{"formula": "amorphous SiO2 with 4.1 OH per nm²", "case": "reaction O-H* + SiH3(NSi2H6) → O-SiH3* + disilazane, 1.45 nm² cell", "xc": "HSE06-D3(BJ)//r²SCAN+rVV10", "remark": "r2SCAN+rVV10 missed its lab check on barriers; one patch of a glass that a learned potential made; the slab has a lower form", "activation barrier (from the adsorbed state) [eV]": 0.76, "transition-state energy (relative to the separated reactants) [eV]": -0.16}
{"formula": "H-terminated Si(111) (one H per surface Si atom)", "case": "etch step (*Si)Si(OH)3 + HCl(g) → *SiH + SiCl(OH)3(g) (HCl breaking the last Si-Si back bond), in-plane cell area of 1.15 nm²", "xc": "r²SCAN+rVV10", "remark": "this method missed its lab check on barriers", "activation barrier (from the adsorbed state) [eV]": 1.25, "transition-state energy (relative to the separated reactants) [eV]": 0.84, "reverse barrier (from the adsorbed products) [eV]": 1.90}